Computed values

* Na3Cu(CO3)(PO4) in #11: r2SCAN+U electrons per atom (filled shells, Cu 3d) 9.2, band centre from the valence band top (filled shells, Cu 3d) -3.06 eV, electrons per atom (filled shells, C 2p) 1.4, band centre from the valence band top (filled shells, C 2p) -5.97 eV, electrons per atom (filled shells, P 3p) 1.1, band centre from the valence band top (filled shells, P 3p) -5.02 eV
* Ba3CoRu2O9 in #63: r2SCAN+U electrons per atom (filled shells, Ba 5p) 5.9, band centre from the valence band top (filled shells, Ba 5p) -11.32 eV, electrons per atom (filled shells, Co 3d) 7.1, band centre from the valence band top (filled shells, Co 3d) -3.12 eV, electrons per atom (filled shells, Ru 4d) 5.7, band centre from the valence band top (filled shells, Ru 4d) -4.25 eV
* Ca5As8 in #12: r2SCAN+rVV10 electrons per atom (filled shells, As 4s) 1.7, band centre from the valence band top (filled shells, As 4s) -10.28 eV, electrons per atom (filled shells, As 4p) 4.1, band centre from the valence band top (filled shells, As 4p) -2.22 eV
* VGe in #63: DFT (r2SCAN) electrons per atom (filled shells, V 3d) 4.0, band centre from the Fermi level (filled shells, V 3d) -1.39 eV, electrons per atom (filled shells, Ge 4s) 1.4, band centre from the Fermi level (filled shells, Ge 4s) -8.51 eV, electrons per atom (filled shells, Ge 4p) 2.9, band centre from the Fermi level (filled shells, Ge 4p) -3.08 eV
* LaPd8Al4 in #139: DFT (r2SCAN) electrons per atom (filled shells, Al 3p) 2.1, band centre from the Fermi level (filled shells, Al 3p) -3.79 eV
* Zr4Co3Rh in #166: DFT (r2SCAN) electrons per atom (filled shells, Zr 4d) 3.1, band centre from the Fermi level (filled shells, Zr 4d) -2.51 eV, electrons per atom (filled shells, Co 3d) 7.7, band centre from the Fermi level (filled shells, Co 3d) -2.51 eV, electrons per atom (filled shells, Rh 4d) 8.2, band centre from the Fermi level (filled shells, Rh 4d) -3.45 eV
* Rb2Hg2Bi in Immm: r2SCAN+rVV10 electrons per atom (filled shells, Bi 6p) 4.4, band centre from the Fermi level (filled shells, Bi 6p) -1.72 eV
* YPaN2Se in #107: DFT (r2SCAN) electrons per atom (filled shells, Y 4d) 1.5, band centre from the valence band top (filled shells, Y 4d) -2.56 eV, electrons per atom (filled shells, Pa 6d) 2.2, band centre from the valence band top (filled shells, Pa 6d) -3.59 eV, electrons per atom (filled shells, Pa 5f) 1.6, band centre from the valence band top (filled shells, Pa 5f) -1.62 eV
* NaAu(IO3)4 in #1: DFT (r2SCAN) electrons per atom (filled shells, Au 5d) 8.8, band centre from the valence band top (filled shells, Au 5d) -3.40 eV, electrons per atom (filled shells, I 5p) 2.3, band centre from the valence band top (filled shells, I 5p) -4.89 eV, electrons per atom (filled shells, O 2p) 4.9, band centre from the valence band top (filled shells, O 2p) -2.28 eV
* Mg5Rh2AgBi2 in #127: DFT (r2SCAN) electrons per atom (filled shells, Bi 6p) 3.8, band centre from the Fermi level (filled shells, Bi 6p) -3.18 eV
* Sc4HfRu in #123: DFT (r2SCAN) electrons per atom (filled shells, Sc 3d) 1.8, band centre from the Fermi level (filled shells, Sc 3d) -1.36 eV, electrons per atom (filled shells, Hf 5d) 3.2, band centre from the Fermi level (filled shells, Hf 5d) -1.16 eV, electrons per atom (filled shells, Ru 4d) 7.5, band centre from the Fermi level (filled shells, Ru 4d) -2.27 eV
* GdPa2O6 in #71: DFT (r2SCAN) electrons per atom (filled shells, Pa 5f) 1.6, band centre from the Fermi level (filled shells, Pa 5f) -3.90 eV, electrons per atom (filled shells, O 2p) 4.7, band centre from the Fermi level (filled shells, O 2p) -5.59 eV